hexagonal HfTe(11-20) surface [P-6m2, No. 187], t_film = 5.5 Å / HSEsol (remark: doubtful: it includes the strain energy of another functional's geometry) / surface energy 1.13 J/m²
hexagonal MgCu2(10-10) surface [P63/mmc, No. 194], t_film = 4.3 Å / EAM (force field) / surface energy 0.96 J/m²
anatase-type ZrO2 [I41/amd], (110) surface, 4.2 Å film / DFT (PBEsol) / surface energy 1.80 J/m² [experiment: ZrO2 (monoclinic, P21/c): mean surface energy = 1.9 J/m² (surface enthalpy, derived from calorimetric data)]
orthorhombic Ba3Sr(001) surface [Cmcm, No. 63], t_film = 6.8 Å / DFT (PBEsol) / surface energy 0.36 J/m²
Mg3MoN4 [C2/m], (110) surface, 11.2 Å film / DFT (r2SCAN) / surface energy 1.92 J/m²
tetragonal Pt5Cu(110) surface [P4/mmm, No. 123], t_film = 3.9 Å / DFT (r2SCAN) / surface energy 2.08 J/m²
orthorhombic NbPtGe(001) surface [Pnma, No. 62], t_film = 3.7 Å / hybrid DFT (HSE06) (remark: doubtful: it includes the strain energy of another functional's geometry) / surface energy 1.78 J/m²
orthorhombic disodium acetylide (NaC) [Immm, No. 71], (010) surface plane, t_film = 13.5 Å / DFT-LDA (remark: doubtful: it includes the strain energy of another functional's geometry) / surface energy 0.63 J/m²
orthorhombic Rb2KOCl(110) surface [Cmcm, No. 63], t_film = 7.9 Å / optPBE-vdW (remark: doubtful: it includes the strain energy of another functional's geometry) / surface energy 0.34 J/m²
rhombohedral Ba2PtSi(11-20) surface [R3m, No. 160], t_film = 8.6 Å / SevenNet-0 (machine-learned potential) / surface energy 0.29 J/m²
Pb2SeTe [Pmmn], (100) surface, 13.3 Å film / PET-OMat-S (machine-learned potential) / surface energy 0.24 J/m²
orthorhombic Y2IrSi(010) surface [Amm2, No. 38], t_film = 8.3 Å / DFT (r2SCAN) / surface energy 1.40 J/m²
orthorhombic Ta3W2Mo3(010) surface [Immm, No. 71], t_film = 11.2 Å / hybrid DFT (HSE06) (remark: doubtful: it includes the strain energy of another functional's geometry) / surface energy 3.25 J/m²
tetragonal PtPd2Al(101) surface [I4/mcm, No. 140], t_film = 4.4 Å / DFT (r2SCAN) / surface energy 1.64 J/m²
orthorhombic Ru2CuAl3(001) surface [Pmma, No. 51], t_film = 12.6 Å / MS1 (remark: doubtful: it includes the strain energy of another functional's geometry) / surface energy 1.53 J/m²
tetragonal Ta3W2Ru(110) surface [P4/mmm, No. 123], t_film = 4.5 Å / DFT (r2SCAN) / surface energy 3.01 J/m²
monoclinic Hf2Ta3(001) surface [C2/m, No. 12], t_film = 11.6 Å / DFT (r2SCAN) / surface energy 2.27 J/m²
orthorhombic V2FeGa(110) surface [Ama2, No. 40], t_film = 3.7 Å / DFT (PBEsol) / surface energy 2.42 J/m²
monoclinic In2Ga2S5Se(100) surface [C2, No. 5], t_film = 13.9 Å / PET-OMat-S (machine-learned potential) (remark: doubtful: the cells may differ in a second way, such as a distortion that only some of them made, so their differences needn't come from the stated change) / surface energy -0.05 J/m²
monoclinic AuAsTe(100) surface [C2/m, No. 12], t_film = 17.7 Å / hybrid DFT (HSE06) (remark: doubtful: it includes the strain energy of another functional's geometry) / surface energy 0.23 J/m²
trigonal Ca2SnTe3(11-20) surface [P-3m1, No. 164], t_film = 13.4 Å / MS1 (remark: doubtful: it includes the strain energy of another functional's geometry) / surface energy 0.47 J/m²
tetragonal Y5PtS4(100) surface [I4/mmm, No. 139], t_film = 3.9 Å / hybrid DFT (HSE06) (remark: doubtful: it includes the strain energy of another functional's geometry) / surface energy 1.15 J/m²
tetragonal NaBGeO4(100) surface [I-4, No. 82], t_film = 4.8 Å / mBEEF (remark: doubtful: it includes the strain energy of another functional's geometry) / surface energy 0.54 J/m²
tetragonal Ta2NbGe2(100) surface [P4/mbm, No. 127], t_film = 3.4 Å / DFT (r2SCAN) / surface energy 2.39 J/m²
tetragonal TiTa4Mo5(110) surface [P4/mmm, No. 123], t_film = 4.5 Å / EAM (force field) / surface energy 2.04 J/m²
Au3Ge2 [P-1], (010) surface, 5.3 Å film / DFT (r2SCAN) / surface energy 0.56 J/m²
HgSe [Pmn21], (100) surface, 15.8 Å film / PBEsol+D3(BJ) (remark: doubtful: it includes the strain energy of another functional's geometry) / surface energy 0.33 J/m²
Nb2CSb [R-3m], (11-20) surface, 8.2 Å film / PET-MAD-S 1.6 (machine-learned potential) / surface energy 1.90 J/m²
orthorhombic Sc2Ni2Si(100) surface [Immm, No. 71], t_film = 5.8 Å / r2SCAN+rVV10 / surface energy 2.08 J/m²
ZrTi4Ir [C2/m], (010) surface, 9.0 Å film / DFT (PBEsol) / surface energy 1.96 J/m²
hexagonal MoNiCu(11-20) surface [P-6m2, No. 187], t_film = 4.1 Å / EAM (force field) / surface energy 1.59 J/m²
orthorhombic In2SnMoO8(100) surface [Cmmm, No. 65], t_film = 10.0 Å / DFT (PBEsol) / surface energy 1.78 J/m²